Calculated properties

Crystal; Symmetry; Case; Functional; Result
(141) Ni7Ge4 surface; Imm2, orthorhombic; top layer NiGe2, then 4 Ni and, on the other side, top layer NiGe, then NiGe and 4 Ni; r²SCAN; "mean surface energy 1.59 J/m²; mean tensile surface stress averaged over directions 2.6 N/m"
Sc2GaGe; Amm2; (001) surface, ending in Sc over Ge and, on the other side, ending in Sc over Ga; r²SCAN; "mean surface energy 1.06 J/m²; mean tensile surface stress averaged over directions 0.8 N/m"
(001) In4AgPd3Ba2 surface; P-4m2, tetragonal; top layer a half-occupied layer of Ba, then In and, on the other side, top layer a half-occupied layer of Ba, then Pd; r²SCAN; "mean surface energy 0.83 J/m²; mean tensile surface stress averaged over directions 0.6 N/m"
(02-21) Co3Sb4O6F6 surface; R3, rhombohedral; top layer a half-occupied layer of O2F2, then Sb and, on the other side, top layer a half-occupied layer of O2F2, then 2 Sb; r2SCAN+U; "mean surface energy 0.42 J/m²; mean tensile surface stress averaged over directions 0.8 N/m"
HoPd2Ge2; I4/mmm; (001) surface, ending in Ho over Ge and, on the other side, ending in Ge over 2 Pd; r²SCAN; "mean surface energy 1.34 J/m²; mean tensile surface stress averaged over directions 0.5 N/m"
(10-11) GaNbTiC surface; P-6m2, hexagonal; top layer a half-occupied layer of C, then Ga and Nb and, on the other side, top layer a half-occupied layer of C, then Ga and Ti; r²SCAN; "mean surface energy 2.33 J/m²; mean tensile surface stress averaged over directions 1.4 N/m"
(111) SnCrRu2 surface; Fm-3m, cubic; top layer 0.25 Cr (out of Cr), then 0.75 Ru (out of Ru) and Sn and, on the other side, top layer 0.25 Ru (out of Ru), then 0.75 Cr (out of Cr) and Ru; r²SCAN; "mean surface energy 2.57 J/m²; mean tensile surface stress averaged over directions 0.6 N/m"
(0001) Co6ScGe4 surface; P-6m2, hexagonal; top layer ScCo3Ge, then Co3Ge3 and, on the other side, top layer Co3Ge3, then ScCo3Ge; r²SCAN; "mean surface energy 1.94 J/m²; mean tensile surface stress averaged over directions 1.1 N/m"
(110) ordered Mg0.25Zn0.75Te surface; I-42m, tetragonal; top layer MgZnTe2, then Te and, on the other side, top layer Zn2Te, then Te; r2SCAN+rVV10; "mean surface energy 0.44 J/m²; mean tensile surface stress averaged over directions 0.3 N/m"
(100) Al16Co7Zr6 surface; Fm-3m, cubic; top layer 4 Al, then Zr and, on the other side, top layer 4 Al, then Zr4Co3; r²SCAN; "mean surface energy 2.13 J/m²; mean tensile surface stress averaged over directions 1.1 N/m"
(0001) SnAuSm surface; P6_3mc, hexagonal; top layer Au, then Sn and, on the other side, top layer Sm, then Sn; r²SCAN; "mean surface energy 1.34 J/m²; mean tensile surface stress averaged over directions 0.7 N/m"
(001) SbAs3Se6 surface; P2_1/m, monoclinic; top layer Se, then AsSe and, on the other side, top layer Se, then As; r2SCAN+rVV10; "mean surface energy 0.20 J/m²; empty surface states below conduction bottom 0.18 eV; mean tensile surface stress averaged over directions 0.2 N/m"
(100) sodium hemiphosphate surface; P2_1/c, monoclinic; top layer H, then H and O and, on the other side, top layer Na, then O; r²SCAN; "mean surface energy 0.27 J/m²; filled surface states above valence top 0.48 eV; mean tensile surface stress averaged over directions 0.1 N/m"
(11-1) SnZnCu2SeS3 surface; P1, triclinic; top layer Se, then CuZn and, on the other side, top layer SnS2, then Cu; r²SCAN; "mean surface energy 0.54 J/m²; mean tensile surface stress averaged over directions 0.5 N/m"
Ba10Cu5O17; P-1; (010) surface, ending in Cu over BaO and, on the other side, ending in BaO over O; r²SCAN; "mean surface energy 0.77 J/m²; mean tensile surface stress averaged over directions 0.6 N/m"
(10-11) GaNi3Mg2 surface; R-3m, rhombohedral; top layer a half-occupied layer of Mg, then Ni and, on the other side, top layer a half-occupied layer of Mg, then Ni2Ga; r²SCAN; "mean surface energy 1.71 J/m²; mean tensile surface stress averaged over directions 0.9 N/m"
(10-11) InCdPS surface; R3m, rhombohedral; top layer S, then In and, on the other side, top layer Cd, then P; r2SCAN+rVV10; "mean surface energy 0.97 J/m²; mean tensile surface stress averaged over directions 0.0 N/m"
(001) Ti5ScN4 surface; C2/m, monoclinic; top layer Ti, then N and Ti and, on the other side, top layer Ti, then Ti and N; r²SCAN; "mean surface energy 2.66 J/m²; mean tensile surface stress averaged over directions 0.1 N/m"
Fe3PdN; Pm-3m; (110) surface, ending in FePdN over 2 Fe and, on the other side, ending in 2 Fe over FePdN; r²SCAN; "mean surface energy 2.07 J/m²; mean tensile surface stress averaged over directions 0.5 N/m"
(110) manganese distannide surface; I4/mcm, tetragonal; top layer 2 Sn, then Sn and, on the other side, top layer Sn, then 2 Mn; r²SCAN; "mean surface energy 0.68 J/m²; mean tensile surface stress averaged over directions 0.5 N/m"
Tb3InN; Pm-3m; (111) surface, ending in Tb3In over N and, on the other side, ending in N over Tb3In; r²SCAN; "mean surface energy 1.53 J/m²; mean tensile surface stress averaged over directions 0.3 N/m"
(001) AlZn3Sr4 surface; Pmm2, orthorhombic; top layer Sr, then Zn, Zn, Sr and Sr and, on the other side, top layer Sr, then Zn and Al; r²SCAN; "mean surface energy 0.39 J/m²; mean tensile surface stress averaged over directions 0.7 N/m"
(01-12) shandite In2Co3S2 surface; -; top layer S, then 2 Co and, on the other side, top layer CoIn2, then S; r²SCAN; "mean surface energy 1.06 J/m²; mean tensile surface stress averaged over directions 0.3 N/m"
(100) RuNbB surface; Pmma, orthorhombic; top layer B, then Nb and, on the other side, top layer Ru, then RuNbB; r²SCAN; "mean surface energy 3.00 J/m²; mean tensile surface stress averaged over directions 2.8 N/m"
(110) InTiZr2N surface; P4/mmm, tetragonal; top layer TiInN, then 2 Zr and, on the other side, top layer 2 Zr, then TiInN; r²SCAN; "mean surface energy 1.98 J/m²; mean tensile surface stress averaged over directions 2.0 N/m"
(110) Al8Cr4Tb surface; I4/mmm, tetragonal; top layer 2 Cr, then 2 Al and, on the other side, top layer 2 Al, then 2 Al and TbCr2; r²SCAN; "mean surface energy 1.77 J/m²; mean tensile surface stress averaged over directions 1.2 N/m"
(001) double perovskite RhMgLa2O6 surface; -; top layer La2O2, then 2 O and, on the other side, top layer 2 O, then MgRh; r²SCAN; "mean surface energy 1.45 J/m²; mean tensile surface stress averaged over directions 1.2 N/m"
(011) CoEr6Te2 surface; Amm2, orthorhombic; top layer Er, then Te; r2SCAN+rVV10; "mean surface energy 0.86 J/m²; mean tensile surface stress averaged over directions -0.1 N/m"
BaCaCuF6; Imma; (010) surface, ending in half a plane of F over Cu and, on the other side, ending in half a plane of F over BaCaF2; r²SCAN; "mean surface energy 0.31 J/m²; empty surface states below conduction bottom 0.29 eV; mean tensile surface stress averaged over directions -0.7 N/m"
(211) filled skutterudite Fe4LaP12 surface; -; top layer P, then Fe (out of Fe2P2), P, P and P and, on the other side, top layer P, then FeP2 (out of Fe2P2) and P; r²SCAN; "mean surface energy 1.83 J/m²; mean tensile surface stress averaged over directions 0.1 N/m"
Be2GeSiN4; I-4; (102) surface, ending in Be2GeSiN4 over Be2GeSiN4; r²SCAN; "mean surface energy 2.64 J/m²; filled surface states above valence top 1.32 eV; empty surface states below conduction bottom 1.42 eV; mean tensile surface stress averaged over directions -0.4 N/m"
(111) RuSeS surface; P2_13, cubic; top layer 3 Se, then S and, on the other side, top layer 3 S, then Se; r²SCAN; "mean surface energy 1.56 J/m²; mean tensile surface stress averaged over directions 1.6 N/m"